First-principles data

Q: What does HSE06 give for a Zn$_\text{Hf}$ center in hafnon (hafnium silicate) (charge -1, spin 1/2, about Cs symmetry, nucleus: Zn with 6 O at 2.06 to 2.26 Å, part of the defect, 2.7 Å from the atom with the most spin) (remark: this charge is never the stable one; the isotropic part lacks core polarization)?
A: The ⁶⁷Zn A-tensor principal value closest to zero is -4.45 MHz, the principal component of A(⁶⁷Zn) with the second-largest absolute value is -6.28 MHz and the zinc-67 hyperfine interaction along the principal axis of strongest coupling is -6.44 MHz.